Computed values

Cu3CrO6 [R3]; r²SCAN+U; NN Cr–O separation: 1.76 Å; NN Cu–O separation: 1.87 Å
Sr3Co4Sn4 intermetallic [I-43m]; r2SCAN meta-GGA; nearest-neighbour Co–Co distance: 2.57 Å; NN Co–Sn separation: 2.60 Å; NN Sr–Sn separation: 3.29 Å
Ca2In3Ga [Pmm2]; r2SCAN meta-GGA; NN In–Ga separation: 2.69 Å; nearest-neighbour In–In distance: 2.81 Å; NN Ca–In separation: 3.28 Å; NN Ca–Ga separation: 3.32 Å
SrNbO2N (strontium niobium oxynitride) [I4/mcm]; r2SCAN meta-GGA; NN Nb–O separation: 2.03 Å; NN Nb–N separation: 2.05 Å; NN Sr–O separation: 2.60 Å
Nb3C2P [P63/mmc]; r2SCAN meta-GGA; NN Nb–C separation: 2.23 Å; NN Nb–P separation: 2.55 Å
ScMgIr2Ga2 intermetallic [P-3m1]; r2SCAN meta-GGA; NN Ir–Ga separation: 2.53 Å; NN Mg–Ir separation: 2.76 Å; NN Sc–Ga separation: 2.86 Å
Ta11Nb [Cmmm]; r2SCAN meta-GGA; NN Ta–Nb separation: 2.85 Å; nearest-neighbour Ta–Ta distance: 2.85 Å
Y4GaSe2S [P2/m]; r2SCAN meta-GGA; NN Y–Ga separation: 2.80 Å; NN Y–S separation: 2.83 Å; NN Y–Se separation: 2.92 Å